Ge at the Σ3 (112)[1-10] symmetric tilt grain boundary in fcc Rh, one solute atom per 0.71 nm²
functional: GGA-PBEsol
remark: only its sign in r2SCAN was checked against measurements
solute-induced change in the work of separation per solute atom in the Rice-Wang model, lowest-energy site on either fracture surface (negative = embrittling): -1.04 eV

MoN (Pnma), Cr migration by the vacancy mechanism, on Mo's site, paired with a vacancy of Mo, axes b < c < a
functional: optB86b-vdW on r2SCAN geometries
remark: not checked against measurements; the perfect host can distort, which makes this less sure
solute–vacancy binding energy (positive = attractive): 0.00 eV

α-cristobalite SiO2(101) with 4.9 single silanols per nm², C atom (in C4H10AlO3; bonded to 2 H, O and C) of the adsorbed product of the step O-AlEt2* + O3 → O-AlEt(OOOEt)* (earlier: AlEt3 monomer binds at O-H and loses Et as C2H6), coverage 0.61 per nm²
functional: PBEsol ΔSCF on r2SCAN+rVV10 geometries
remark: not checked against measurements; the product may have lower forms
C 1s BE shift from gas-phase Et3Al (reference atom: C bonded to 3 H and C): 0.95 eV

Si_i in amorphous ZrB₂, initially placed in the largest voids and relaxed, averaged over sites
functional: PBEsol on r2SCAN geometries
remark: the same calculation in r2SCAN missed its lab check; a learned potential made the glass; other atoms move most in some hops; single hops understate the barrier to diffusion
minimum migration energy for one hop: 1.70 eV
E_sol(TS) of the lowest-barrier hop, ref. bulk Si: 1.69 eV

BBr₃ + SiH(CH₃)₃ → BHBr₂ + SiBr(CH₃)₃ (gas-phase ligand exchange)
functional: r2SCAN-D4//ωB97X-D3(BJ)
remark: not checked against measurements
enthalpy of activation at 298 K (singlet pathway, from separated reactants): 40.3 kJ mol⁻¹

Pbca ZrO₂ with 12.5% Al on the cation sublattice, charge-compensating vacancies on 3.12% of O sites and plane-by-plane dopant filling of adjacent cation planes perpendicular to the polar phase's b axis, Zr₂₈Al₄O₆₂ periodic cell, no epitaxial constraint, relaxed lattice
functional: r2SCAN+rVV10
remark: not checked against measurements; the polar phase is strongly distorted
ΔE relative to the polar Pca2_1 phase: 17.4 meV per formula unit

aqueous protolytic equilibrium [Ce(C₄H₅O₆)(H₂O)₆]²⁺ ⇄ [Ce(C₄H₄O₆)(H₂O)₆]⁺ + H⁺, ligand, in any protonation state: L-tartrate
functional: PBE0-D3(BJ)/SMD//B3LYP-D4 with no outer waters and a literature proton hydration energy
remark: the same calculation in ωB97M-V/SMD missed its lab check; the method's mean absolute error on like measurements is 4.1 log units
pK_a at 25 °C: 1.2

pristine α-Al₂O₃(0001), reaction AlCl3* + TMEDA(g) → AlCl3(TMEDA)* (TMEDA = tetramethylethylenediamine) at a top Al atom (originally bonded to 3 O), cell area 1.37 nm²
functional: rev-vdW-DF2//r2SCAN+rVV10
remark: not checked against measurements; a state may be metastable
energy change on ligand uptake: 0.30 eV

a-InGaZnO₄ with 6.9 surface OH sites per nm², band of the Ga-O stretch of O bonded to Ga and Si (one mode per cell) at the reacting site after the step O-SiH2(NEt2)* + H2O → O-SiH2(OH)* + HNEt2 (earlier: SiH2(NEt2)2 binds at O-H and loses NEt2 as HNEt2), simulation cell of 1.2 nm²
functional: r2SCAN+rVV10
remark: not checked against measurements; one small patch, and a learned potential made the glass; the product may have lower forms
IR band intensity per simulation cell (electric field along the surface normal): 5.3 km/mol

amorphous SiO2 between Ru(0001) electrodes with 1.1 more O per nm², Ru atom (bonded to 11 Ru at 2.64 to 2.73 Å and 1 Al at 2.77 Å; bonded to the added Al; 2.0 Å into the electrode from the electrode's outer plane) at Al on Ru's site (in the electrode's outer plane) in a stack
functional: LAK ΔSCF on r2SCAN geometries
remark: atoms' shifts narrowly missed their lab check; one small model of the interface
Ru 3d binding energy shift with respect to the same atom without the defect: -0.29 eV

IrSi (iridium monosilicide) (Pnma, orthorhombic), Cd replacing Ir
functional: optB86b-vdW on r2SCAN geometries
remark: not checked against measurements
solution energy of Cd relative to bulk Cd and bulk Ir: 1.62 eV

Mo₃Si (trimolybdenum silicide) (Pm-3n, cubic), N in an interstitial position, in equilibrium with N₂ at 1 bar, compound phases excluded
functional: RPBE on rescaled r2SCAN geometries
remark: not checked against measurements
log10 of the nitrogen solubility (atoms per host atom) at 100 °C: -39.1
log10 of the nitrogen solubility (atoms per host atom) at 400 °C: -23.4
log10 of the nitrogen solubility (atoms per host atom) at 800 °C: -16.0

4H-SiC (P63mc), B on Si's site next to Mg on Si's site, 4H polytype, charge -1, spin 1, on the quasi-cubic site of Si and the quasi-cubic site of Si, about C1 symmetry, nucleus: C with 1 B at 1.67 Å, 2 Si at 1.88 to 1.89 Å and 1 Mg at 2.16 Å, with the most spin
functional: PBEsol on HSE06 geometries
remark: the ground state is unsure
¹³C isotropic hyperfine parameter a_iso: 20.7 MHz
dipolar part of the ¹³C hyperfine interaction, (A∥ − A_iso)/2: 20.7 MHz
site spin magnetisation (Voronoi-cell integration): 0.473 electrons

hexagonal lanthana (P-3m1, trigonal), C replacing O, overall spin moment 2 μB when the defect charge is +2, 1 μB when it is +1
functional: DD-r2SCAN
remark: one charge is never the lowest (negative U)
ε(+2/+1) − E_v: 3.51 eV
E_c − ε(+2/+1): 2.52 eV

fluorinated bixbyite Y2O3(111), with 3.1 bridging F per nm², O atom (in C5H7O2; bonded to C, and to 2 Y of the surface) of reacted acetylacetone (enol) (split into C5H7O2 (on Y) and H (on O)), coverage 0.52 per nm²
functional: PBEsol ΔSCF on r2SCAN+rVV10 geometries
remark: its lab check passed, but had no case like this; other products may be lower
O 1s binding energy (referenced to the vacuum level of the adsorbate-free surface, calibrated to one measured line): 536.57 eV
O 1s chemical shift referenced to the substrate's own O 1s line: 2.35 eV

β-silicon nitride, complex formed by a vacant N site and Ti replacing Si, 3-fold Si-coordinated N site, mean distance 1.74 Å, total magnetic moment 0 μB for q = -1 and 1 μB for q = -2, metastable configuration for q = -1
functional: r2SCAN + one-dimensional multiphonon theory with HSE06 coupling
remark: other routes probably dominate; such values missed their lab check badly, and real capture can be far faster
direct multiphonon-emission cross section for conduction-band electron capture at 300 K, q = -1: 2.1e-21 cm²